DFT results

## indium monoantimonide, +3.6% uniaxial strain along [110], other dimensions held
r2SCAN meta-GGA results
⟨d_NN⟩: 2.860 Å
shortest In–neighbor distance in the first coordination shell: 2.860 Å
maximum first-shell In–neighbour separation r_max: 2.888 Å

## TlBiCl₆ [P312], on the lattice of InBiCl6
HSE06+D3 results
⟨d_NN⟩: 2.614 Å
average of the 6 shortest interatomic distances from the Tl site: 2.599 Å

## orthorhombic stannous selenide [Pnma], +1.6% uniaxial strain along [100], other dimensions held
r2SCAN+rVV10 results
⟨d_NN⟩: 2.755 Å
shortest Se–neighbor distance in the first coordination shell: 2.755 Å
maximum first-shell Se–neighbour separation r_max: 2.776 Å

## NiCu₄ [I4/m], +2.4% biaxial strain in the (001) plane, other dimensions held
r2SCAN meta-GGA results
⟨d_NN⟩: 2.532 Å
shortest Cu–neighbor distance in the first coordination shell: 2.531 Å
maximum first-shell Cu–neighbour separation r_max: 2.588 Å

## Cd₃In₂O₆ [R3m], on the lattice of Mg3In2O6
HSE06 hybrid DFT results
⟨d_NN⟩: 2.045 Å
average of the 4 shortest interatomic distances from the Cd site: 2.063 Å

## LiZnAsO4 [I-4], on the lattice of LiZnPO4
r2SCAN meta-GGA results
⟨d_NN⟩: 1.758 Å
average of the 4 shortest interatomic distances from the As site: 1.692 Å

## Ca3AgMg2 [P4/mmm], on the lattice of Ca3AgIn2
r2SCAN meta-GGA results
⟨d_NN⟩: 3.246 Å
average of the 14 shortest interatomic distances from the Mg site: 3.540 Å

## palladium diphosphide [C2/c], on the lattice of PdAs2
r2SCAN meta-GGA results
⟨d_NN⟩: 2.350 Å
average of the 4 shortest interatomic distances from the P site: 2.408 Å

## BaPd₂Sn₂ [C2/m], +2.4% uniaxial strain along [100], other dimensions held
r2SCAN meta-GGA results
⟨d_NN⟩: 2.828 Å
shortest Pd–neighbor distance in the first coordination shell: 2.680 Å
maximum first-shell Pd–neighbour separation r_max: 3.009 Å

## Ag₂Ga₂STe₃ [P3m1], on the lattice of In2Ga2STe3
rVV10 results
⟨d_NN⟩: 2.632 Å
average of the 4 shortest interatomic distances from the Ag site: 2.711 Å

## scheelite-type calcium molybdenum oxide, +1% biaxial strain in the (110) plane, other dimensions held
HSE06 hybrid DFT results
⟨d_NN⟩: 1.883 Å
shortest O–neighbor distance in the first coordination shell: 1.763 Å
maximum first-shell O–neighbour separation r_max: 1.764 Å

## HfTi4Se10 [P-3m1], on the lattice of HfZr4Se10
r2SCAN+rVV10 results
⟨d_NN⟩: 2.624 Å
average of the 6 shortest interatomic distances from the Ti site: 2.610 Å

## Ni₃SnN [Pm3̄m], +3% biaxial strain in the (111) plane, other dimensions held
r2SCAN meta-GGA results
⟨d_NN⟩: 2.130 Å
shortest N–neighbor distance in the first coordination shell: 1.972 Å
maximum first-shell N–neighbour separation r_max: 1.972 Å

## Y₂FeZnC [P4/mmm], +3.6% uniaxial strain along [110], other dimensions held
r2SCAN meta-GGA results
⟨d_NN⟩: 2.358 Å
shortest Fe–neighbor distance in the first coordination shell: 1.818 Å
maximum first-shell Fe–neighbour separation r_max: 1.818 Å

## MgAg₂SnTe₄ [I4̄], +2.4% uniaxial strain along [100], other dimensions held
HSE06 hybrid DFT results
⟨d_NN⟩: 2.805 Å
shortest Mg–neighbor distance in the first coordination shell: 2.818 Å
maximum first-shell Mg–neighbour separation r_max: 2.820 Å

## KBrF₂ [P6₃/mmc], on the lattice of RbBrF2
r2SCAN meta-GGA results
⟨d_NN⟩: 2.197 Å
average of the 6 shortest interatomic distances from the K site: 2.826 Å